Relaxed structures from a DFT study of the aqueous equilibrium [TiO(C2H3O2)(OH)3(H2O)]²⁻ + C2H4O2 ⇌ [TiO(C2H3O2)2(OH)2]²⁻ + 2 H2O; ligand, in any protonation state: acetate

They can include metastable forms and fragments. Learned potentials proposed many of the starting structures.

A dissolved species (4 C, 10 H, 8 O and 1 Ti atoms, charge -2, singlet), relaxed in B3LYP-D4 in a continuum of water:
23
pbc="F F F"
Ti 1.201 1.168 1.029
O 0.138 0.401 -2.417
C 0.722 -0.602 -1.902
C 0.85 -1.859 -2.745
O 1.173 -0.624 -0.721
H -0.091 -2.428 -2.66
H 0.993 -1.608 -3.806
H 1.671 -2.497 -2.391
O -0.594 0.125 1.535
C -1.852 0.333 1.43
C -2.754 -0.678 2.103
O -2.348 1.302 0.802
H -2.599 -1.664 1.637
H -3.811 -0.395 2.017
H -2.477 -0.772 3.165
O -0.149 2.091 -0.439
O 1.105 2.374 2.184
O 2.166 -0.202 1.976
O 2.636 1.834 -0.076
H -0.081 1.51 -1.26
H -1.063 1.931 -0.073
H 2.33 -0.991 1.436
H 2.835 1.251 -0.823

A dissolved species (4 C, 8 H, 7 O and 1 Ti atoms, charge -2, singlet), relaxed in B3LYP-D4 in a continuum of water:
20
pbc="F F F"
Ti -0.437 -1.792 0.624
O -0.99 -1.16 -1.446
C 0.231 -1.009 -1.756
C 0.644 -0.571 -3.131
O 1.105 -1.26 -0.866
H 1.045 -1.446 -3.669
H 1.449 0.175 -3.063
H -0.208 -0.166 -3.691
O -0.45 0.547 0.767
C 0.186 1.356 1.513
C -0.014 2.838 1.248
O 0.977 0.996 2.429
H 0.534 3.106 0.329
H -1.078 3.057 1.072
H 0.366 3.454 2.075
O -2.212 -1.551 1.309
O -0.476 -3.446 0.314
O 0.769 -1.726 2.08
H -2.368 -0.62 1.532
H 0.928 -0.783 2.329

A dissolved species (4 C, 8 H, 7 O and 1 Ti atoms, charge -2, singlet), relaxed in B3LYP-D4 in a continuum of water:
20
pbc="F F F"
Ti -0.147 -1.555 0.792
O 0.804 -0.44 -0.697
C 0.109 -0.21 -1.757
C 0.739 0.698 -2.788
O -1.032 -0.69 -1.92
H 0.789 1.719 -2.373
H 1.771 0.379 -2.995
H 0.155 0.715 -3.717
O -1.108 0.265 1.105
C -0.791 1.492 1.334
C 0.612 1.777 1.831
O -1.603 2.425 1.169
H 1.343 1.417 1.092
H 0.76 2.849 2.009
H 0.793 1.218 2.762
O -1.834 -2.306 1.384
O 0.271 -3.148 -0.197
O 0.96 -1.611 2.044
H -2.365 -1.718 1.94
H -0.227 -3.275 -1.019

A dissolved species (4 C, 8 H, 7 O and 1 Ti atoms, charge -2, singlet), relaxed in B3LYP-D4 in a continuum of water:
20
pbc="F F F"
Ti 0.062 -1.714 0.146
O 0.797 -0.797 -1.527
C 1.576 0.184 -1.839
C 2.461 0.743 -0.745
O 1.613 0.654 -2.991
H 1.83 1.148 0.061
H 3.066 -0.066 -0.308
H 3.118 1.533 -1.13
O -0.763 0.222 0.374
C -1.712 0.722 1.077
C -1.849 2.229 1.018
O -2.503 0.04 1.769
H -2.62 2.592 1.71
H -2.114 2.524 -0.01
H -0.882 2.701 1.253
O 0.542 -3.395 -0.661
O -1.665 -2.37 0.665
O 1.097 -1.664 1.463
H 0.087 -3.612 -1.488
H -2.142 -1.673 1.164

A dissolved species (4 C, 8 H, 7 O and 1 Ti atoms, charge -2, singlet), relaxed in B3LYP-D4 in a continuum of water:
20
pbc="F F F"
Ti -0.002 -0.353 -0.242
O 1.25 0.802 -1.416
C 1.092 1.661 -2.362
C 2.367 2.184 -2.987
O -0.023 2.062 -2.756
H 2.964 2.697 -2.215
H 2.157 2.878 -3.81
H 2.97 1.339 -3.355
O 0.024 -1.802 2.933
C -1.091 -1.587 2.412
C -2.367 -1.993 3.118
O -1.248 -1.022 1.266
H -2.914 -2.714 2.491
H -2.158 -2.44 4.098
H -3.014 -1.111 3.241
O -1.414 0.89 -0.638
O -0.018 -1.739 -1.202
O 1.425 -0.305 1.043
H 1.185 -0.85 1.821
H -1.183 1.404 -1.44

A dissolved species (4 C, 8 H, 7 O and 1 Ti atoms, charge -2, singlet), relaxed in B3LYP-D4 in a continuum of water:
20
pbc="F F F"
Ti 0.214 -0.379 0.031
O 0.137 -4.32 1.55
C -0.29 -3.335 0.921
C -1.638 -3.379 0.235
O 0.396 -2.244 0.818
H -1.498 -3.246 -0.849
H -2.26 -2.541 0.584
H -2.15 -4.33 0.426
O 0.252 1.709 -0.155
C 1.094 2.552 -0.637
C 0.624 3.99 -0.685
O 2.234 2.241 -1.046
H 0.326 4.314 0.325
H -0.271 4.057 -1.325
H 1.404 4.656 -1.073
O 2.129 -0.324 0.02
O -0.442 -0.674 -1.488
O -1.095 -0.037 1.419
H 2.431 0.504 -0.41
H -1.597 0.786 1.34

A dissolved species (4 C, 8 H, 7 O and 1 Ti atoms, charge -2, singlet), relaxed in B3LYP-D4 in a continuum of water:
20
pbc="F F F"
Ti -0.104 1.045 0.203
O 1.617 0.025 -0.383
C 2.088 -0.396 -1.503
C 3.492 -0.96 -1.45
O 1.458 -0.356 -2.582
H 3.547 -1.747 -0.682
H 3.8 -1.365 -2.422
H 4.188 -0.161 -1.149
O -1.979 1.525 0.864
C -3.037 0.89 1.247
C -2.955 -0.619 1.353
O -4.087 1.488 1.548
H -2.415 -1.042 0.494
H -3.955 -1.064 1.43
H -2.382 -0.872 2.259
O 0.239 0.297 1.953
O -0.943 0.36 -1.384
O 0.519 2.591 -0.007
H -0.251 0.096 -2.027
H 1.164 0.264 2.237

A dissolved species (4 C, 8 H, 7 O and 1 Ti atoms, charge -2, singlet), relaxed in B3LYP-D4 in a continuum of water:
20
pbc="F F F"
Ti 1.244 0.241 0.119
O 0.088 -1.138 1.09
C -0.415 -1.296 2.268
C -0.418 -0.092 3.186
O -0.885 -2.386 2.643
H -0.908 -0.318 4.141
H -0.931 0.748 2.692
H 0.62 0.226 3.368
O -0.372 -0.021 -1.258
C -0.542 0.311 -2.485
C -1.941 0.117 -3.033
O 0.367 0.764 -3.219
H -2.018 0.459 -4.073
H -2.662 0.664 -2.406
H -2.207 -0.951 -2.978
O 2.388 0.151 -1.415
O 2.672 -0.235 1.319
O 0.909 1.838 0.496
H 1.879 0.421 -2.209
H 3.131 0.497 1.754

A dissolved species with 12 outer waters (4 C, 34 H, 20 O and 1 Ti atoms, charge -2, singlet), relaxed in B3LYP-D4 in a continuum of water:
59
pbc="F F F"
Ti -0.252 0.733 0.369
O -1.154 0.715 -3.162
C -0.881 -0.47 -2.797
C -0.646 -1.531 -3.849
O -0.77 -0.803 -1.58
H -1.164 -2.462 -3.573
H -0.967 -1.2 -4.844
H 0.434 -1.752 -3.877
O -2.2 -0.044 0.857
C -3.375 0.48 0.86
C -4.457 -0.285 1.586
O -3.649 1.56 0.288
H -4.654 -1.224 1.046
H -5.383 0.3 1.643
H -4.115 -0.554 2.596
O -1.404 2.053 -0.933
O -0.187 1.827 1.648
O 0.578 -0.812 1.151
O 1.226 1.232 -0.718
H -1.38 1.63 -1.846
H -2.343 1.995 -0.586
H 0.907 -1.541 0.585
H 1.708 0.491 -1.15
O 2.875 -0.853 -1.648
H 2.454 -1.643 -1.247
H 3.547 -0.57 -0.988
O 1.611 -2.996 -0.363
H 0.683 -3.317 -0.522
H 2.048 -3.673 0.174
O -0.907 0.824 4.139
H -0.669 1.214 3.265
H -0.667 -0.12 4.039
O 2.242 2.687 2.569
H 2.707 2.827 1.712
H 1.327 2.441 2.286
O -2.136 -2.724 1.657
H -2.197 -1.781 1.379
H -1.476 -2.689 2.378
O 2.881 -0.053 2.452
H 2.719 0.905 2.617
H 2.053 -0.347 1.995
O -0.203 4.545 -0.686
H -0.635 3.67 -0.808
H -0.368 5.018 -1.515
O -1.015 -3.39 -0.797
H -0.98 -2.465 -1.154
H -1.411 -3.27 0.098
O -0.165 -1.848 3.474
H 0.186 -1.471 2.616
H 0.593 -2.268 3.906
O 4.57 0.142 0.342
H 5.444 -0.219 0.551
H 4.017 0.014 1.161
O -1.337 1.564 -5.738
H -1.288 1.211 -4.813
H -2.245 1.382 -6.022
O 3.353 2.709 -0.008
H 3.992 1.975 0.087
H 2.527 2.234 -0.302

A dissolved species with 12 outer waters (4 C, 34 H, 20 O and 1 Ti atoms, charge -2, singlet), relaxed in B3LYP-D4 in a continuum of water:
59
pbc="F F F"
Ti -0.038 0.513 0.44
O -1.283 -0.914 -2.724
C -0.437 -1.701 -2.196
C -0.071 -2.964 -2.943
O 0.095 -1.48 -1.07
H 0.8 -3.459 -2.495
H -0.932 -3.653 -2.908
H 0.125 -2.736 -4.001
O -1.76 -0.604 1.112
C -3.02 -0.344 1.087
C -3.915 -1.246 1.904
O -3.515 0.606 0.437
H -3.68 -2.301 1.699
H -4.973 -1.047 1.694
H -3.717 -1.069 2.973
O -1.456 1.137 -1.1
O -0.299 1.853 1.45
O 1.055 -0.547 1.554
O 1.317 1.153 -0.759
H -1.457 0.409 -1.792
H -2.339 1.071 -0.641
H 1.532 -1.311 1.177
H 1.54 2.107 -0.677
O 2.11 2.787 2.341
H 1.21 2.436 2.119
H 2.003 3.294 3.159
O 2.465 -2.476 -0.124
H 1.622 -2.245 -0.58
H 3.03 -1.679 -0.26
O -1.253 1.558 3.965
H -1.098 2.393 4.43
H -0.941 1.72 3.037
O -1.056 -2.435 3.186
H -0.441 -1.867 3.695
H -1.298 -1.864 2.426
O 3.768 -0.011 -0.399
H 3.977 0.274 0.519
H 2.888 0.412 -0.569
O 1.95 3.885 -0.275
H 2.192 3.644 0.643
H 1.009 4.158 -0.185
O 0.729 -0.443 4.225
H 0.055 0.27 4.28
H 0.953 -0.464 3.258
O -2.394 -1.358 -5.123
H -1.952 -1.199 -4.244
H -1.777 -1.003 -5.78
O -0.788 4.244 0.266
H -0.695 3.38 0.744
H -0.937 4.902 0.962
O 1.713 0.51 -3.37
H 2.634 0.768 -3.518
H 1.546 0.735 -2.419
O 4.124 0.901 2.229
H 3.407 1.576 2.31
H 4.946 1.395 2.368
O -2.682 -4.085 -5.416
H -2.031 -4.475 -4.814
H -2.559 -3.11 -5.31

A dissolved species with 12 outer waters (4 C, 32 H, 19 O and 1 Ti atoms, charge -2, singlet), relaxed in B3LYP-D4 in a continuum of water:
56
pbc="F F F"
Ti 0.736 -0.181 -0.073
O -0.361 0.29 -1.897
C 0.686 0.19 -2.619
C 0.631 0.452 -4.091
O 1.764 -0.108 -2.023
H -0.295 0.041 -4.516
H 1.511 0.039 -4.598
H 0.614 1.545 -4.239
O 1.083 2.104 -0.334
C 2.088 2.84 -0.083
C 2.007 4.311 -0.433
O 3.145 2.404 0.455
H 2.887 4.599 -1.027
H 1.09 4.547 -0.986
H 2.032 4.901 0.497
O -0.712 0.38 1.053
O 0.434 -1.849 -0.089
O 2.334 -0.148 0.926
H -0.922 1.336 1.043
H 2.759 0.743 0.872
O -0.821 -0.724 3.546
H -1.024 -1.677 3.407
H -0.833 -0.321 2.642
O 1.957 -1.082 3.465
H 0.996 -0.897 3.587
H 2.148 -0.73 2.558
O -2.022 -2.964 -0.405
H -2.542 -2.219 -0.026
H -1.092 -2.629 -0.335
O -3.566 2.628 -1.29
H -3.514 1.728 -1.679
H -4.347 2.605 -0.716
O -3.197 -0.559 0.409
H -2.306 -0.222 0.684
H -3.271 -0.268 -0.522
O -2.998 -2.578 -2.926
H -3.828 -3.075 -2.978
H -2.623 -2.797 -2.033
O -3.016 0.149 -2.409
H -2.037 0.224 -2.318
H -3.16 -0.79 -2.669
O -1.132 -3.485 3.165
H -1.461 -3.937 3.957
H -0.157 -3.677 3.145
O 1.583 -3.793 3.044
H 1.8 -2.841 3.201
H 1.745 -3.93 2.081
O 1.918 -4.014 0.297
H 1.356 -3.211 0.1
H 1.418 -4.762 -0.062
O 5.223 4.048 1.06
H 4.443 3.481 0.829
H 4.847 4.924 1.227
O -1.372 3.123 0.41
H -2.094 2.931 -0.229
H -0.533 2.904 -0.053

A dissolved species with 12 outer waters (4 C, 32 H, 19 O and 1 Ti atoms, charge -2, singlet), relaxed in B3LYP-D4 in a continuum of water:
56
pbc="F F F"
Ti 0.177 -0.349 0.388
O -0.631 0.079 -1.617
C 0.51 0.408 -2.07
C 0.71 0.789 -3.502
O 1.481 0.368 -1.252
H 1.117 -0.088 -4.031
H 1.446 1.601 -3.582
H -0.24 1.076 -3.97
O -0.17 1.896 0.481
C 0.447 2.819 1.107
C -0.101 4.223 0.982
O 1.464 2.602 1.821
H -0.266 4.468 -0.077
H -1.082 4.263 1.482
H 0.568 4.961 1.441
O -1.468 -0.442 1.308
O 0.371 -2.016 0.031
O 1.542 -0.095 1.649
H -1.944 0.349 1.639
H 1.663 0.869 1.841
O 1.385 -3.954 1.597
H 0.967 -3.272 1.006
H 1.657 -4.666 1
O 4.233 0.306 -1.699
H 3.264 0.423 -1.612
H 4.379 -0.593 -1.324
O -3.437 -1.691 0.008
H -2.985 -2.458 -0.409
H -2.699 -1.244 0.511
O -1.611 -3.545 -1.023
H -0.871 -2.99 -0.658
H -1.526 -3.465 -1.984
O 2.849 4.518 3.17
H 2.334 3.849 2.652
H 3.466 4.901 2.53
O -2.709 2.527 -0.427
H -1.772 2.317 -0.2
H -3.004 1.776 -0.988
O -3.382 1.539 2.081
H -3.255 1.966 1.201
H -4.103 0.886 1.937
O 3.418 -2.022 1.946
H 2.813 -2.796 1.922
H 2.795 -1.253 1.869
O 1.983 -2.928 -1.924
H 1.367 -2.593 -1.217
H 1.802 -3.877 -1.981
O -3.345 0.254 -1.995
H -3.52 -0.437 -1.314
H -2.371 0.192 -2.102
O -5.354 -0.431 1.53
H -5.602 -0.944 2.313
H -4.786 -1.035 1
O 4.378 -2.283 -0.65
H 3.566 -2.583 -1.12
H 4.086 -2.179 0.289
